Simulation summary

Compound; Symmetry; System; Functional; Remark; Maximum local spin moment [μ_B]
monoclinic CrLi2O3; Cc, no. 9; (010) face, 8.4 Å thick film; GGA-PBE; -; 2.236
MnP2GeSe6; C2; sheet, 2 layers; LDA; -; 4.239
rhombohedral Ti2NiCoO6; R3, no. 146; -; HSE03; not the ground state; 2.581
MnSe; P-3m1; -; GGA-PBEsol; doubtful; 3.861
trigonal AlGaAs2; P3m1, no. 156; neutral Al vacancy (V_Al) (site 1 of 4), 48-atom simulation cell; GGA-PBEsol; -; 0.098
CsTlAgTiF6; F-43m; -; LDA; -; 0.555
K3TaNb2O9; Cm; N substituting for O (site 6 of 6), 11.1% N; r²SCAN; doubtful; 0.593
Li2MnO2; P-3m1; -; GGA-PBEsol; -; 4.419
β-manganese dioxide; -; (100) face, 4.5 Å thick film; GGA-PBE; not the ground state; 2.424
cubic PdRbCsCl6; F-43m, no. 216; neutral Rb vacancy (V_Rb), 36-atom simulation cell; LDA; -; 0.048
triclinic AlMnO3; P-1, no. 2; -; AM05; -; 3.518
rhombohedral Hf12AsS20Se3; R3, no. 146; -; GGA-PBE; doubtful: the moment doesn't fit the electron count, so bands are partly filled on this k-mesh; 0.311
hexagonal rubidium antimonide; -; Se at the Sb position (Se_Sb), substitution level 1/6; HSE; -; 0.006
orthorhombic Fe4SeTe3; Amm2, no. 38; 2D sheet, 1-layer slab; PBE+D3(BJ); -; 1.933
cubic MnCs2H6; Fm-3m, no. 225; -; r²SCAN; -; 3.086
orthorhombic VGeO4; Cmmm, no. 65; (100) face, 6.3 Å thick film; GGA-PBEsol; -; 0.700